Simulation summary

gas-phase reaction MoOF4 + Si(OCH3)(OSiH3)3 → MoO(CH3O)F3 + SiF(OSiH3)3, second reactant: a molecular model of a methoxy group; surface modeled: silica by PBE0-D3(BJ)//ωB97X-D3(BJ) (remark: not checked against measurements) → enthalpy of reaction at 298 K -43.6 kJ/mol
the gas-phase reaction Al(C2H5)F2 → Al(CH2)F2 + CH3 by RPBE//PBE0-D3(BJ) (remark: not checked against measurements) → reaction enthalpy at 298 K 316.6 kJ/mol
gas-phase reaction HfCl4 + Si(NH2)4 → Hf(NHSi(NH2)3)Cl3 + HCl, second reactant: a molecular model of an amino group; surface modeled: silicon nitride by ωB97M-V//ωB97X-D3(BJ) (remark: not checked against measurements; the pair has a much lower bound form, so the molecule may stay on the site instead; the new group bends back onto the metal, which a surface may not allow) → enthalpy of reaction at 298 K -8.8 kJ/mol, Gibbs free energy of the products relative to the reactants at 100 °C and 1 bar -3.7 kJ/mol, Gibbs free energy of the products relative to the reactants at 200 °C and 1 bar -1.7 kJ/mol, Gibbs free energy of the products relative to the reactants at 300 °C and 1 bar 0.3 kJ/mol, Gibbs free energy of the products relative to the reactants at 400 °C and 1 bar 2.4 kJ/mol
gas-phase reaction HfCpCl3 + Si(OH)(OSiH3)3 → Hf(OSi(OSiH3)3)CpCl2 + HCl, second reactant: a molecular model of a lone silanol; surface modeled: silica by ωB97M-V//ωB97X-D3(BJ) (remark: not checked against measurements) → enthalpy of reaction at 298 K -11.8 kJ/mol, Gibbs free energy of the products relative to the reactants at 100 °C and 1 bar 12.3 kJ/mol, Gibbs free energy of the products relative to the reactants at 200 °C and 1 bar 19.6 kJ/mol, Gibbs free energy of the products relative to the reactants at 300 °C and 1 bar 26.9 kJ/mol, Gibbs free energy of the products relative to the reactants at 400 °C and 1 bar 34.3 kJ/mol
gas-phase reaction Si(CH3)3(NHSi(CH3)3) + cyclo[OSiH2OSiH2OSiH2] → Si(CH3)3(NHSiH2OSiH2OSiH2OSi(CH3)3), second reactant: a molecular model of a siloxane ring of three Si; surface modeled: silica by PBE0-D3(BJ)//ωB97X-D3(BJ) (remark: not checked against measurements) → enthalpy of reaction at 298 K -60.6 kJ/mol
the gas-phase reaction Ta(OtBu)5 → Ta(OH)(OtBu)4 + Me2C=CH2 by PBE0-D3(BJ) (remark: not checked against measurements) → reaction enthalpy at 298 K 67.6 kJ/mol, reaction entropy at a temperature of 298 K and a pressure of 1 bar 204 J/(mol K)
gas-phase reaction SnH3(NiPr2) → SnH3(NHiPr) + propene by CCSD(T)//PBE0-D3(BJ) (remark: not checked against measurements) → reaction enthalpy at 298 K 61.3 kJ/mol
vapor-phase conversion of SiH(CH₃)₃ and SiH₂Cl₂ into SiHCl(CH₃)₂ and SiH₂ClCH₃ by exchange of ligands by PBE0-D3(BJ)//ωB97X-D3(BJ) (remark: not checked against measurements) → enthalpy of reaction at 298 K -20.8 kJ/mol
gas-phase reaction MoO2(acac)2 + H2 → MoO2H(acac) + Hacac, acac: acetylacetonato by ωB97M(2)//PBE0-D3(BJ) (remark: not checked against measurements) → reaction enthalpy at 298 K 122.0 kJ/mol
vapor-phase conversion of NbF₅ and SiH₂Cl₂ into NbClF₄ and SiH₂ClF by exchange of ligands by CCSD(T)//ωB97X-D3(BJ) (remark: not checked against measurements) → enthalpy of reaction at 298 K -20.8 kJ/mol
gas-phase reaction IrCp(chd) + NH3 → Ir(NH2)(chd) + CpH, chd: 1,3-cyclohexadiene by ωB97M-V//PBE0-D3(BJ) (remark: not checked against measurements) → reaction enthalpy at 298 K 198.6 kJ/mol, Gibbs energy change on reaction at 298 K and 1 bar 186 kJ/mol, Gibbs energy change on reaction at 500 K and 1 bar 177 kJ/mol, Gibbs energy change on reaction at 700 K and 1 bar 168 kJ/mol
gas-phase reaction HF + SiH(NH2)3 → H2 + SiF(NH2)3, second reactant: a molecular model of a hydride on nitride; surface modeled: silicon nitride by r2SCAN-D4//ωB97X-D3(BJ) (remark: not checked against measurements) → enthalpy of reaction at 298 K -164.8 kJ/mol
gas-phase reaction InH3 + NH3 → InH2(NH2) + H2 by ωB97M(2)//PBE0-D3(BJ) (remark: not checked against measurements) → reaction enthalpy at 298 K -11.6 kJ/mol
gas-phase reaction MoF6 + H2 → MoHF5 + HF by ωB97M-V//PBE0-D3(BJ) (remark: not checked against measurements) → reaction enthalpy at 298 K 104.7 kJ/mol, Gibbs energy change on reaction at 298 K and 1 bar 91 kJ/mol, Gibbs energy change on reaction at 500 K and 1 bar 83 kJ/mol, Gibbs energy change on reaction at 700 K and 1 bar 75 kJ/mol
gas-phase ligand substitution of MoF₆ with SiH₃N(CH₃)₂, giving Mo(N(CH₃)₂)F₅ and releasing SiH₃F by PBE0-D3(BJ)//ωB97X-D3(BJ) (remark: not checked against measurements) → enthalpy of reaction at 298 K -90.6 kJ/mol
gas-phase reaction Mo(OEt)5 → Mo(OH)(OEt)4 + C2H4 by ωB97M(2)//PBE0-D3(BJ) (remark: not checked against measurements) → reaction enthalpy at 298 K 64.6 kJ/mol
gas-phase reaction Ga(NMe2)3 → GaH(NMe2)2 + MeN=CH2 by CCSD(T)//PBE0-D3(BJ) (remark: not checked against measurements) → reaction enthalpy at 298 K 110.8 kJ/mol
gas-phase reaction EtCpH → cyclo[C(CHCH3)CHCHCHCH] + H2, EtCpH: 1-ethylcyclopentadiene by rev-vdW-DF2//PBE0-D3(BJ) (remark: not checked against measurements) → reaction enthalpy at 298 K 86.6 kJ/mol
the gas-phase reaction CH3CH(CH3)NCHCHO → CH3C(CH3)NCHCHO + H by ωB97M(2)//PBE0-D3(BJ) (remark: not checked against measurements) → reaction enthalpy at 298 K 331.6 kJ/mol
gas-phase ligand substitution of IrF₆ with SiH₃N(CH₃)₂, giving Ir(N(CH₃)₂)F₅ and releasing SiH₃F by PBE0-D3(BJ)//ωB97X-D3(BJ) (remark: not checked against measurements; spin-contaminated; strong spin-orbit coupling is left out) → enthalpy of reaction at 298 K -247.7 kJ/mol
gas-phase reaction ZnMe(NHiPr) → ZnHMe + HN=CMe2 by PBE0-D3(BJ) (remark: not checked against measurements) → reaction enthalpy at 298 K 100.3 kJ/mol, reaction entropy at a temperature of 298 K and a pressure of 1 bar 137 J/(mol K)
gas-phase reaction TaF4(OEt) → TaF4(OH) + C2H4 by PBE0-D3(BJ) (remark: not checked against measurements) → reaction enthalpy at 298 K 85.6 kJ/mol, reaction entropy at a temperature of 298 K and a pressure of 1 bar 149 J/(mol K)
gas-phase reaction Pt(MeCp)(CH3)3 → Pt(MeCp)(CH3)2 + CH3 by rev-vdW-DF2//PBE0-D3(BJ) (remark: not checked against measurements) → reaction enthalpy at 298 K 218.2 kJ/mol
the gas-phase reaction SiMeCl3 + NH3 → SiCl3(NH2) + CH4 by PBE0-D3(BJ) → reaction enthalpy at 298 K -50.1 kJ/mol, reaction entropy at a temperature of 298 K and a pressure of 1 bar 3 J/(mol K)